Calculated properties

crystal	symmetry	case	functional	remark	result
m-ZrO$_{2}$	-	N-Ga pair (N$_{\mathrm{O}}$–Ga$_{\mathrm{Zr}}$), charge +1, spin 1/2, on the O site with 3 Zr at a mean 2.09 Å, about C1 symmetry, nucleus: Ga with 4 O at 1.85 to 2.17 Å and 1 N at 1.93 Å, part of the defect, 1.93 Å from the atom with the most spin	DD-PBE0 on HSE06 geometries	this charge is never the stable one	quadrupole coupling eQVzz/h of ⁶⁹Ga -25.1 MHz; net spin on the atom (in its Voronoi cell) -0.003 electrons
initially clean TiN(100) surface with H added to a coverage of 5.6 × 10¹⁴ cm⁻²	-	recoil ejection of NH2 from the surface, kick along the outward normal to the group NH2 as a whole, which has 2 N-Ti bonds to the surface and whose N lies 0.71 Å below the highest atom, 0.71 nm² cell at 0 K, one trajectory after a recoil of 4.055 eV	r2SCAN molecular dynamics	-	largest displacement in the slab (as the NH2 comes clear) 0.41 Å
bare, unpassivated (-111) surface of the monoclinic polymorph of HfO$_{2}$	-	O atom (bonded to C and Si, and to Hf of the surface; one of 3 alike) of intact adsorbed Si(OEt)4, coverage 0.76 per nm²	r2SCAN ΔSCF on r2SCAN+rVV10 geometries	its lab check passed, but had no case like this	core-level O 1s binding energy (from the vacuum level of the adsorbate-free surface, calibrated to one measured line) 537.83 eV; core-level O 1s binding-energy shift (relative to the substrate's own line) 2.34 eV; initial-state part of the O 1s shift (relative to the substrate's own line) 1.39 eV; final-state (screening) part of the O 1s shift (relative to the substrate's own line) 0.95 eV
β-Ga$_{2}$O$_{3}$, clean (010) surface	-	ordered monolayer of the carboxylic acid C7H6O2 (R-COOH → RCOO* + H*, R = phenyl, H* on a surface anion), 4.37 molecules per nm², 3 per cell	BEEF-vdW on rev-vdW-DF2 geometries	not checked against measurements; the uncoated surface has a lower, rebuilt form	reaction energy per molecule (from the uncoated surface and the gas, negative if favourable) -2.27 eV
Ta$_{2}$O$_{5}$ (amorphous, 4.7 surface OH per nm²)	-	C atom (in C9H24N3Zr; bonded to 3 H and C; one of 3 alike) of the adsorbed product of the step O-H* + Zr(NEtMe)4 → O-Zr(NEtMe)3* + HNEtMe, coverage 0.79 per nm²	HSE06 ΔSCF on r2SCAN+rVV10 geometries	not checked against measurements; one small patch, and a learned potential made the glass; the surface is metastable, as it has a lower form; the product may have lower forms	core-level C 1s binding-energy shift (relative to C bonded to 3 H and C in gaseous Zr(NEtMe)4) -0.69 eV
gaseous SnF3(NH2)	-	name: amidotrifluorotin	G0W0@ωB97X-D3(BJ)//ωB97X-D3(BJ)	not checked against measurements	binding energy of occupied level 2 (counted from the highest, with levels of like energy grouped) 14.7 eV; binding energy of occupied level 3 (counted from the highest, with levels of like energy grouped) 15.0 eV; binding energy of occupied level 4 (counted from the highest, with levels of like energy grouped) 15.2 eV; binding energy of occupied level 5 (counted from the highest, with levels of like energy grouped) 16.2 eV; binding energy of occupied level 6 (counted from the highest, with levels of like energy grouped) 16.2 eV; binding energy of occupied level 7 (counted from the highest, with levels of like energy grouped) 18.1 eV
one Cs atom on suspended single-layer 1H-WS$_{2}$ with a pair of neighbouring V_S in the upper face	-	-	RPBE on r2SCAN+rVV10 geometries	the same calculation in r2SCAN+rVV10 missed its lab check	binding energy (at its deepest site, against the free atom, positive if bound) 2.15 eV; energy relative to the free atom (at the transition state for passing through) 11.47 eV; energy relative to an adatom on the pristine sheet (at its deepest site) -1.26 eV; energy relative to an adatom on the pristine sheet (at the transition state for passing through) 12.36 eV
the aqueous cleavage of the Si-Si bond of SiH(SiH3)F-SiH3 (a cluster model of silicon) by OH⁻	-	3 further explicit waters, etchant at 1 mol/L, associative path	LC-ωPBE-D3(BJ)/SMD//B3LYP-D4	this method missed its lab check	Gibbs energy of the first transition state relative to the separated reactants (Si-O forms and 2 H transfers, 25 °C) 32.8 kJ/mol
amorphous InGaZnO4 (cooled at 3 K/ps)	-	O atom (bonded to 1 In, 1 Ga and 2 Zn; 2.86 Å from the defect) at an O vacancy (charge +2; the missing O was bonded to 3 Ga; nearest metals Ga at 1.6 Å, Ga at 2.1 Å, Ga at 2.7 Å, Ga at 2.7 Å and In at 3.2 Å)	r2SCAN	such values missed their lab check; a learned potential made the glass; includes a lasting rearrangement of the glass	quadrupole coupling C_Q of ¹⁷O -2.58 MHz; field-gradient asymmetry η 0.42
4H-SiC	-	P-B pair (P$_{\mathrm{Si}}$–B$_{\mathrm{C}}$), 4H polytype, charge +1, spin 1/2, on the quasi-cubic site of C and the quasi-cubic site of Si, about C1 symmetry, nucleus: Si with 4 C at 1.88 to 1.91 Å, 4.78 Å from the atom with the most spin, mean of 2 alike	HSE06	-	net spin on the atom (in its Voronoi cell) 0.012 electrons; net s spin on the atom (in its PAW sphere) -0.001 electrons; net p spin on the atom (in its PAW sphere) 0.007 electrons; net d spin on the atom (in its PAW sphere) 0.006 electrons
MoCp2Cl2 adsorbed on Mo(110) precovered with 9.1 CO per nm²	-	1.75 nm² cell	r2SCAN+rVV10//rev-vdW-DF2	the same calculation in rev-vdW-DF2 missed its lab check on clean surfaces; an adsorbed state may be short-lived	adsorption energy (negative if bound) -2.40 eV
fluorite CoSi$_{2}$ Σ5 (310)[001] symmetric tilt grain boundary with Mn replacing Co	-	1.12 solute atoms per nm²	PBEsol + Landauer transport	the same calculation in r2SCAN missed its lab check on pure metals' clean boundaries; a lower structure may exist; what a magnetic solute adds depends strongly on the functional; may not be converged	specific resistance of one spin channel alone (spin up) 4.58 fΩ m²; specific resistance of one spin channel alone (spin down) 4.91 fΩ m²
ordered Hf$_{0.5}$Zr$_{0.5}$O$_{2}$	No. 7	Ti-Sc pair (Ti$_{\mathrm{Hf}}$–Sc$_{\mathrm{Hf}}$), polar orthorhombic phase, Hf and Zr in alternate (001) planes, charge 0, spin 1/2, about C1 symmetry, nucleus: Zr with 7 O at 2.02 to 2.29 Å, 2.28 Å from the atom with the most spin	PBEsol on HSE06 geometries	a lower, rearranged state exists	net spin on the atom (in its Voronoi cell) -0.007 electrons
reaction Al(CH3CH(CH2)CH3)Cl2* → Al(CH3CH(CH2)CH3)Cl* + Cl* on Al-terminated D023-ZrAl3(110)	-	-	harmonic transition-state theory on optB88-vdW//rev-vdW-DF2	the same calculation in rev-vdW-DF2 missed its lab check on barriers	log10 of the forward rate constant in s⁻¹ (200 °C) 11.5; log10 of the forward rate constant in s⁻¹ (300 °C) 11.7; log10 of the forward rate constant in s⁻¹ (400 °C) 11.9; log10 of the backward rate constant in s⁻¹ (300 °C, per site at unit coverages) 11.4; log10 of the reaction probability per collision from the gas (300 °C) 0.0
reaction Ru(CH3C(CH)CHC(CH2)CH3)* → Ru* + CH3C(CH)CHC(CH2)CH3* on Ru(10-15) precovered with 13.3 O per nm²	-	1.35 nm² cell	optB88-vdW//rev-vdW-DF2	the same calculation in rev-vdW-DF2 missed its lab check on clean surfaces' barriers; the layer rearranges into a higher form than its reference, and a lower one may exist; the search may have missed a lower arrangement of the layer	activation barrier from the adsorbed reactant 4.94 eV; reverse activation barrier from the separately adsorbed products 4.33 eV
interstitial H near the interfaces of the Hf$_{0.5}$Zr$_{0.5}$O$_{2}$/SiO$_{2}$ stack on Si(001)	-	0.7 Å into the amorphous SiO2 from interface 2, the first interface of SiO2 with Hf0.5Zr0.5O2, bonded to 1 O at charge +1, bonded to 1 Si at charge -1	HSE06	one site in one model; shallow levels aren't counted; includes a wider rearrangement of the stack; its depth differs with its charge	stable charge with the Fermi level at the VBM of Si 1 e; stable charge with the Fermi level at the CBM of Si -1 e
bare (1-102) surface of α-Al$_{2}$O$_{3}$	-	C atom (bonded to 3 H and C) of intact adsorbed acetic acid, coverage 0.82 per nm²	r2SCAN+rVV10	at best metastable, as a reacted form is lower	bond length C-H 1.09 Å; bond length C-C 1.50 Å; height above the adsorbate-free surface's top heavy atom 2.6 Å
titanium tantalum nitride TiTaN$_{2}$	No. 141	Zn dopant on a Ti site (Zn$_{\mathrm{Ti}}$), an ordered alloy	r2SCAN	-	Bader charge of Zn 1.23 e; magnetic moment of Zn 0 μB; relaxation volume 1.5 Å³; shortest Zn-N distance 2.15 Å
rutile TiO$_{2}$	No. 136	Ir dopant on a Ti site (Ir$_{\mathrm{Ti}}$), charge 0, spin 1/2, about C2h symmetry, nucleus: O with 1 Ir at 1.96 Å and 2 Ti at 1.97 to 1.98 Å, 1.96 Å from the atom with the most spin, mean of 2 alike	DD-PBE0 on HSE06 geometries	-	isotropic ¹⁷O hyperfine coupling a -2.66 MHz; axial ¹⁷O hyperfine coupling b (A∥ = a + 2b) -12.6 MHz; quadrupole coupling eQVzz/h of ¹⁷O -4.32 MHz; net spin on the atom (in its Voronoi cell) 0.080 electrons
[Zr(C$_{4}$H$_{5}$NO$_{4}$)(OH)$_{2}$(H$_{2}$O)$_{2}$] (solvent: water)	-	pentagonal bipyramidal, singlet, ligand bound by 1 amine N and 2 carboxyl O; ligand, in any protonation state: iminodiacetate	B3LYP-D4/C-PCM with no outer waters	-	longest bond length from Zr to water 2.338 Å
amorphous ternary oxide containing indium and gallium in a mole ratio of 2 to 1	-	Ga atom (neighbours O at 1.83, 1.86 and 1.91 Å; H at 1.53 Å; nearest metal In at 3.01 Å; 1.53 Å from the defect) at an O vacancy holding two H (charge 0; as two H on metals; the missing O was bonded to 2 In and 2 Ga; nearest metals In at 1.9 Å, Ga at 2.1 Å, In at 2.1 Å, Ga at 2.9 Å and Ga at 3.4 Å)	LAK on r2SCAN geometries	such values missed their lab check; a learned potential made the glass; includes a lasting rearrangement of the glass	quadrupole coupling C_Q of ⁷¹Ga 23.5 MHz; field-gradient asymmetry η 0.60
diffusion of the pair of substitutional Mg and a vacancy on Ti sites along the (011) twin boundary in C54 TiSi2	-	with a the shortest axis and c the longest	RPBE	not checked against measurements	migration barrier (along [100]) 3.82 eV; migration barrier (along [01-1]) 2.74 eV; migration barrier in the easiest direction minus the bulk's -0.99 eV; migration barrier in the easiest direction minus the bulk's, plus the segregation energy -2.08 eV
vanadium nitride V$_{2}$N	No. 162	V_N–C complex, the lowest of the inequivalent N sites	PBEsol on rescaled r2SCAN geometries	not checked against measurements; the lowest interstitial has a host atom off its site, which may take a high barrier to reach; in the undisturbed crystal it would dissolve less, bind to vacancies more strongly and perhaps move faster	log10 of the vacancies per host atom needed to trap half of the C (100 °C) -28.3; log10 of the vacancies per host atom needed to trap half of the C (400 °C) -15.7; log10 of the vacancies per host atom needed to trap half of the C (800 °C) -9.8
amorphous ternary oxide containing indium and zinc in a mole ratio of 1 to 3	-	O atom (bonded to 1 In and 3 Zn; 3.12 Å from the defect) at an O vacancy with one H 3.4 Å away (charge -1; as H on metal; the missing O was bonded to 4 Zn; the metals nearest to the vacant site are In at 1.8 Å, Zn at 1.9 Å, Zn at 1.9 Å, Zn at 2.7 Å and Zn at 3.1 Å)	r2SCAN	such values missed their lab check; a learned potential made the glass; it may ionize in a larger cell; metals trap two of the electrons, and in HSE06 such forms are almost never as stable as charge +1	quadrupole coupling C_Q of ¹⁷O -1.43 MHz; field-gradient asymmetry η 0.48